Simulation summary

gaseous Ru(CO)2(PF3), name: dicarbonyl(trifluorophosphine)ruthenium; ωB97X-D3(BJ); zero-point vibrational energy (ZPVE) 0.747 eV
gaseous GeMe(NH2)⁺, doublet, cation of: amido(methyl)germanium; ωB97X-D3(BJ); zero-point vibrational energy (ZPVE) 1.684 eV; ω_min (harmonic) 37 cm-1; highest harmonic frequency 3664 cm-1
gaseous C2F2⁻, doublet, anion of: difluoroacetylene; ωB97X-D3(BJ); zero-point vibrational energy (ZPVE) 0.286 eV
gaseous Sb(CF3)3, name: tris(trifluoromethyl)antimony; ωB97X-D3(BJ); zero-point vibrational energy (ZPVE) 1.138 eV